Computed values

Formula; Symmetry; Functional; Remark; Bulk-to-shear modulus ratio; Compressional wave velocity [km s⁻¹]; Transverse wave speed cT [km s⁻¹]; Mean sound velocity vm [km s⁻¹]; TD [K]; Minimum lattice contribution to the thermal conductivity [W/m·K]
MgMoB4; Immm; DFT (r2SCAN); metallic, and in good metals electrons carry most of the heat; 1.15; 10.0; 6.35; 6.99; 1007; 3.0
lanthanum indium silicide (La₆InSi₂); Immm, #71; DFT (r2SCAN); metallic, and in good metals electrons carry most of the heat; 2.00; 3.43; 1.88; 2.10; 198; 0.40